Calculated properties

Zn3Ba4F14 (space group P-62m) / r2SCAN / ordinary index of refraction no (E ⊥ c): 1.553 / nc: 1.551
Sn2CdBeP4 (space group I-4) / r2SCAN / ordinary index of refraction no (E ⊥ c): 3.215 / nc: 3.222